{"compound": "wurtzite-structure GaN containing 25 at.% calcium and 12.5 at.% niobium relative to total cations", "system": "σ = 0, single SQS configuration, Ga30Ca12Nb6N48", "method": "r2SCAN+rVV10", "average Z*_Born(Ga) for directions perpendicular to c [e]": 2.80, "mean Z*_zz of Ga (z ∥ c) [e]": 2.72, "average Z*_Born(Nb) for directions perpendicular to c [e]": 4.08, "mean Z*_zz of Nb (z ∥ c) [e]": 4.12, "average Z*_Born(Ca) for directions perpendicular to c [e]": 2.15, "mean Z*_zz of Ca (z ∥ c) [e]": 2.33}